| Compound | Symmetry | Case | Theory | Remark | Result |
|---|---|---|---|---|---|
| amorphous In-Zn oxide (In:Zn = 5:1) | - | O atom (bonded to 2 In and 1 Zn; 2.88 Å from the defect) at an O vacancy (charge 0; the missing O was bonded to 2 In and 1 Zn; nearest metals In at 1.2 Å, In at 2.1 Å, Zn at 2.2 Å, Zn at 3.1 Å and In at 3.4 Å) | r2SCAN meta-GGA | such values missed their lab check; a learned potential made the glass; the sign means little, as η is near 1 | ¹⁷O NMR quadrupolar coupling parameter C_Q -4.03 MHz; EFG asymmetry parameter η 0.94 |
| Aurivillius-phase SBT | Cmc2$_{1}$ | palladium at an interstitial site | HSE06 hybrid DFT | a lower state may be missing; less sure for a partly filled d or f shell; a charge may not be stable; the host's gap is unsure; this method missed its lab check | (+4/+3) transition level above the valence band 1.06 eV; (+4/+3) transition level below the conduction band 2.70 eV; (+3/+2) triple donor level above the valence band 1.06 eV; (+3/+2) triple donor level below the conduction band 2.70 eV |
| AlH(CH$_{3}$)$_{2}$* → Al(CH$_{3}$)$_{2}$* + H* step on an Al$_{3}$Sc(111) slab with Al/Sc termination and 2.5 Me-amd per nm² already adsorbed | - | 2.03 nm² cell, Me-amd: N,N'-dimethylacetamidinate | r2SCAN+rVV10//rev-vdW-DF2 | this method puts whole depositions too far uphill | energy change of the surface reaction, each species adsorbed on its own -0.30 eV |
| diamond cubic Si | Fd-3m | Ga on Si's site next to interstitial Co, charge 0, spin 1, about C3v symmetry, nucleus: Si with 3 Si at 2.35 to 2.36 Å, 1 Ga at 2.45 Å and 1 Co at 2.72 Å, 2.72 Å from the atom with the most spin, mean of 3 alike | HSE06 hybrid DFT | the isotropic part lacks core polarization | ²⁹Si a$_{iso}$ -14.0 MHz; axial spin-dipolar term b of the ²⁹Si A-tensor (A∥ = a$_{iso}$ + 2b) -0.60 MHz |
| 2H-molybdenum(IV) sulfide | P6$_{3}$/mmc | carbon dopant on a sulfur site, 2H polytype, at the measured lattice, charge -1, C3v symmetry, atom: the defect's C, with 3 Mo as neighbours | r2SCAN meta-GGA | - | maximum eigenvalue of the atom's 3×3 on-site Hessian block (all other atoms frozen) 14.6 eV/Å²; on-site IFC (intermediate axis, other atoms fixed) 14.3 eV/Å²; self-force constant along the softest principal axis with the rest of the lattice frozen 13.8 eV/Å² |
| beta-silicon nitride | - | defect pair of a nitrogen vacancy and hydrogen at an interstitial site, N site in a shell of 3 Si, mean radius 1.73 Å, charge states +1 and 0 with net moments of 1 μB and 0 μB respectively, the 0 state being metastable | HISS | one charge is never the lowest (negative U); this method missed its lab check | (+1/0) donor level above the valence band 2.33 eV; donor ionization energy (+1/0) 4.30 eV |
| the reaction SiH3SiH2SiH2* → SiH2SiH2* + SiH3* on Co/Si-terminated CoSi2(110) | - | - | harmonic transition-state theory on rev-vdW-DF2 | this method missed its lab check on barriers; a bond is so stretched that an adsorbate may be little more than its pieces; the barrier may be far too high, as the path may not begin at the reactant's lowest pose; no saddle, as the path falls straight to the products | log10 k$_{fwd}$ (s⁻¹) at 200 °C 7.1; log10 k$_{fwd}$ (s⁻¹) at 300 °C 8.0; log10 k$_{fwd}$ (s⁻¹) at 400 °C 8.7 |
| hydroxylated α-Al2O3(0001), with 5.1 terminal OH and 5.1 bridging OH per nm² | - | surface Al atom (bonded to 3 O, and to Cl of the adsorbate; 1.7 Å below the adsorbate-free surface's top heavy atom) beside reacted SiH2Cl2 (split into ClH3OSi (with OH from the slab, with no bond to the surface) and Cl (on Al)), coverage 0.73 per nm² | r2SCAN+rVV10 | other products may be lower | minimum Al–O bond length 1.72 Å; max. Al-O bond distance 1.82 Å; Al–Cl bond length to the adsorbate 2.14 Å |
| SiH$_{3}$N(CH$_{3}$)$_{2}$ on Si-terminated tetragonal MoSi$_{2}$(112) with 4.0 N(CH$_{3}$)$_{2}$ nm⁻² preadsorbed | - | cell cross-section 1.24 nm^2 | r2SCAN+rVV10//rev-vdW-DF2 | the same calculation in rev-vdW-DF2 missed its lab check on clean surfaces; it binds differently on the clean surface | weakening of adsorption relative to the clean surface (positive if weaker) 0.98 eV |
| Ca,W-codoped polar orthorhombic ZrO$_{2}$ (Pca2₁) with 3.12% Ca and 3.12% W on the cation sites | - | fully relaxed, one Zr$_{30}$CaWO$_{64}$ SQS, uniform shift-across (SA) switching path through Pbcm, O passing through the cation planes | r2SCAN+rVV10 | - | average anion displacement relative to the cations 0.703 Å; path-averaged effective charge of an anion -2.02 e |
| an adatom of Sb on free-standing monolayer 1T-ZrS2 | - | - | rev-vdW-DF2 | such values missed their lab check | (+2/+1) double donor level above the valence band 0.29 eV; (+2/+1) double donor level below the conduction band 0.85 eV; vacuum-aligned ε(+2/+1) -6.31 eV; (+1/0) donor level above the valence band 1.02 eV; donor ionization energy (+1/0) 0.11 eV; vacuum-aligned ε(+1/0) -5.57 eV |
| amorphous In-Ga-Zn oxide (In:Ga:Zn = 1:3:2) | - | Ga atom (bonded to 4 O; 3.03 Å from the defect) at an O vacancy holding one H (charge +1; as H on metal; the missing O was bonded to 2 In, 1 Ga and 1 Zn; nearest metals In at 2.0 Å, Zn at 2.1 Å, In at 2.4 Å, Ga at 3.0 Å and Ga at 3.3 Å) | LAK on r2SCAN geometries | such values missed their lab check; a learned potential made the glass | ⁷¹Ga NMR quadrupolar coupling parameter C_Q 43.5 MHz |
| silicon oxidation by aqueous H$_{2}$O$_{2}$ in the cluster approximation (Si-Si bond of SiF$_{3}$-SiH$_{2}$OH) | - | stepwise oxidation mechanism, 3 additional explicit waters, etchant concentration 1 mol/L | r2SCAN-D4/SMD//B3LYP-D4 | this method missed its lab check; the change with temperature is unreliable | log10 of the per-bond transition state theory rate in s⁻¹ at 80 °C in 1 M etchant 7.7 |
| initially clean Ru(0001) surface with Cl at a coverage of 1.3 × 10¹⁴ cm⁻² | - | recoil ejection of RuCl from the surface, kick along the outward normal to the group fragment of 1 Ru and 1 Cl as a whole with ligands that it shared with its neighbours, which has 9 Ru-Ru and 2 Cl-Ru bonds to the surface and whose Ru lies 1.95 Å below the highest atom, 0.76 nm² cell at 0 K, one trajectory after a recoil of 8.844 eV | r2SCAN molecular dynamics | - | force pulling the fragment of 1 Ru and 1 Cl back (at 169.09 fs) 1.11 eV/Å; force pulling the fragment of 1 Ru and 1 Cl back (at 245 fs) 0.61 eV/Å |
| tetragonal MgZnSe$_{2}$ | P$\bar{4}$m2 | palladium dopant on a zinc site, alloy with an ordered atomic arrangement | DD-RSH-CAM | - | ZPL for capture of a valence-band hole (initial charge state -1) 1.91 eV; relaxation energy E$_{rel}$ (hole capture, initial charge -1) 0.36 eV; ⟨ħω⟩ (h⁺ capture, initial q = -1) 28 meV; lower-bound estimate of the Huang–Rhys parameter S for hole trapping in charge state -1 12.9; classical barrier ΔE$_{b}$ for non-radiative hole capture in the -1 charge state 1.64 eV; emission peak energy for radiative hole capture in charge state -1 1.55 eV |
| cubic C (carbon) | Fd$\bar{3}$m | sodium at a substitutional site, charge -2, spin 1/2, about C3v symmetry, nucleus: C with 4 C at 1.52 to 1.54 Å, 3.63 Å from the atom with the most spin, mean of 3 alike | DD-PBE0 on HSE06 geometries | - | isotropic HFCC for ¹³C 10.8 MHz; dipolar ¹³C hyperfine coupling constant T (A∥ = a$_{iso}$ + 2T) 1.71 MHz; N↑ − N↓ in the atom's Voronoi cell 0.012 electrons |
| Sn_5 cluster on monolayer MoTe$_{2}$ | - | most favorable adsorption geometry found, cluster unreacted with the surface | rev-vdW-DF2 | the same calculation in r2SCAN+rVV10 missed its lab check | energy gain per atom on clustering of isolated adatoms (positive if clustering is favorable) 1.47 eV; detachment energy of one atom to an isolated adatom 1.91 eV; fragmentation energy into adsorbed clusters of 3 and 2 atoms 2.10 eV |
| α-cristobalite SiO$_{2}$(101) slab with 4.9 single Si–OH groups per square nanometer of surface | - | reaction O-InMe2* + H2O2 → O-InMe(OMe)* + H2O (oxidant's insertion; following O-H* + InMe3 → O-InMe2* + CH4; the grafted In is bonded to one O and one OH of the surface), slab area 1.63 nm² per cell | transition-state theory on r2SCAN+rVV10 | not checked against measurements; a higher saddle may lie on the way; other bonds change too | base-10 logarithm of the forward reaction rate constant (s⁻¹) from the adsorbed complex at 300 °C 5.1; base-10 logarithm of the forward reaction rate constant (s⁻¹) from the adsorbed complex at 400 °C 6.4 |
| HfZrO$_{4}$ (HZO) | Pc | defect pair of a silicon dopant on a hafnium site and a tantalum dopant on a hafnium site, polar orthorhombic phase, Hf and Zr in alternate (001) planes, charge 0, spin 1/2, about C1 symmetry, nucleus: Ta with 7 O at 1.95 to 2.39 Å, part of the defect and with the most spin | DD-PBE0 on HSE06 geometries | this charge is never the stable one | N↑ − N↓ in the atom's Voronoi cell 0.662 electrons |
| amorphous indium-gallium oxide (1:5 In:Ga) | - | O atom (bonded to 1 In and 2 Ga; 2.73 Å from the defect) at interstitial H (charge -1; as H on metal; nearest metals Ga at 1.6 Å, In at 2.0 Å, In at 3.3 Å, Ga at 3.4 Å and Ga at 3.5 Å) | r2SCAN meta-GGA | such values missed their lab check; a learned potential made the glass; usually not the lowest form at this charge; the sign means little, as η is near 1 | ¹⁷O NMR quadrupolar coupling parameter C_Q 4.79 MHz; EFG asymmetry parameter η 0.92 |
| free-standing Hf$_{0.5}$Zr$_{0.5}$O$_{2}$ slab (parent phase: tetragonal P42/nmc, orientation: (101), cation layers: 6) | - | indexed on a 3.6 × 3.6 × 5.2 Å cell, Hf and Zr in alternate planes, bare, doped with 1 Ce for Hf per 45 Å² cell, dopants in the middle layers | r2SCAN+rVV10 | not checked against measurements | mean effective coordination number (ECoN) of Ce 7.8; average length of the bonds formed by cerium 2.307 Å; mean Bader charge q$_{B}$ of cerium 2.40 e; average change in bond vectors far from the dopants 0.06 Å |
| hydroxylated monoclinic HfO$_{2}$($\bar{1}$11) surface (2.3 terminal OH/nm², 2.3 bridging OH/nm²) | - | F atom (bonded to Hf of the surface; accepting an H bond from O) of reacted SiMe3F (split into C3H9Si (on O) and F (on Hf)), adsorbed at an areal density of 0.76/nm² | r2SCAN ΔSCF on r2SCAN+rVV10 geometries | not checked against measurements; other products may be lower | core-level F 1s binding-energy shift (relative to F bonded to Si in gaseous SiMe3F) -2.62 eV; initial-state part of the F 1s shift (relative to F bonded to Si in gaseous SiMe3F) -0.60 eV; final-state (screening) part of the F 1s shift (relative to F bonded to Si in gaseous SiMe3F) -2.02 eV |
| amorphous-phase Nb$_{2}$O$_{5}$ | - | reaction Nb-O + CH3OH → Nb-OCH3 + H-O of one molecule with one Nb-O bond, attack on Nb bonded to 6 O, cleaving one typical 2.15 Å bond to O that links 3 Nb, at 118° and 131° to that bond | rev-vdW-DF2 on r2SCAN+rVV10 geometries | not checked against measurements; a learned potential made the glass; other bonds change too; the search is unsure in glasses with a metal | energy of the pre-reaction complex relative to the gas-phase molecule and the bare glass 0.50 eV |
| oxygen-vacancy–fluorine complex near the interface of o-HfO$_{2}$(100) grown on a-SiO$_{2}$ | - | located 0.3 Å inside the orthorhombic HfO$_{2}$ layer from interface 1 | r2SCAN meta-GGA | one site in one model; not checked against measurements | passivation energy referenced to molecular F$_{2}$, negative when exothermic, with E$_{F}$ at mid-gap of orthorhombic HfO$_{2}$ -4.94 eV; passivation reaction energy (negative if exothermic) from HF, releasing 1/2 H2 (Fermi level at mid-gap of orthorhombic HfO2) -2.12 eV |
| surface reaction CH$_{3}$C(O)$_{2}$CHC(C)O_ads → CH$_{3}$C(O)O_ads + CHC(C)O_ads over Ir(100) | - | - | r2SCAN+rVV10//rev-vdW-DF2 | not checked against measurements | energy change of the surface reaction, each species adsorbed on its own -0.75 eV |
| intermediate of the gas-phase reaction Zr(N(CH3)2)4 + Si(NH2)4 → Zr(N(CH3)2)3(NH2) + Si(NH2)3(N(CH3)2) | - | singlet, with both the old and the new bonds; second reactant: a molecular model of an amino group; surface modeled: silicon nitride | ωB97M-V//ωB97X-D3(BJ) | not checked against measurements | enthalpy at 298 K with respect to the infinitely separated reactants -73.3 kJ/mol |
| reaction Al(iPr-amd)(CH3)* → Al(CH3)* + iPr-amd* on Co(0001) | - | iPr-amd: N,N'-diisopropylacetamidinate | harmonic transition-state theory on optB88-vdW//rev-vdW-DF2 | the same calculation in rev-vdW-DF2 missed its lab check on barriers | log10 k$_{fwd}$ (s⁻¹) at 200 °C 6.4; log10 k$_{fwd}$ (s⁻¹) at 300 °C 7.4; log10 k$_{fwd}$ (s⁻¹) at 400 °C 8.1; log10 of the reverse reaction rate per site in s⁻¹ at unit coverages and 300 °C 9.2 |
| reaction Rh(MeCp)(chd)* → Rh(chd)* + (MeCp)* on Rh(211) | - | chd: 1,3-cyclohexadiene | rev-vdW-DF2 | this method missed its lab check; an adsorbate's ring lies on the surface, and has nearly left its metal; no saddle, as the path falls straight to the products | barrier along the proposed path, relative to the adsorbed reactant 0.12 eV |
| yttrium and molybdenum co-doped tetragonal-phase HfO$_{2}$ (P42/nmc), at 12.5% and 6.25% of cation sites, respectively | - | cell and ions relaxed to zero stress, single Hf$_{26}$Y$_{4}$Mo$_{2}$O$_{64}$ SQS cell | r2SCAN+rVV10 | this method missed its lab check; the tetragonal cell is distorted, and is tetragonal only on average | energy relative to the polar o-phase (Pca2_1) -2.8 meV per formula unit |
| cubic ZrN (zirconium mononitride) | Fm$\bar{3}$m | pulled along [111] under a steady isostatic pressure of 8 GPa, otherwise free to deform, stress and strain zeroed after pressurization | r2SCAN meta-GGA | past the first instability in r2SCAN | shortest interatomic distance d(Zr–N) at the highest stress for pairs that were neighbours before straining 2.56 Å; maximum Zr–N bond length at peak stress (bonds as defined in the unstrained crystal) 2.56 Å |
| the reaction AlI3* → AlI2* + I* on Al-terminated θ-CuAl2(001) precovered with 2.2 dmap per nm² | - | 1.83 nm² cell, dmap: 1-dimethylamino-2-propoxide | rev-vdW-DF2 | the surface itself rearranges | Al–I distance in the transition state, breaking bond 3.36 Å; magnitude of the imaginary vibrational wavenumber at the saddle point, slab kept rigid 78 1/cm; Bader charge on the adsorbate in the transition state (net) -1.43 e; zero-point energy contribution to the forward activation barrier -0.02 eV |
| c-boron nitride | - | defect pair of a carbon dopant on a nitrogen site and a nitrogen vacancy, charge -1, spin 1/2, about Cs symmetry, nucleus: B with 3 N at 1.53 to 1.60 Å, with the most spin | PBEsol on HSE06 geometries | the sign means little, as η is near 1 | e²qQ/h for ¹¹B 0.33 MHz |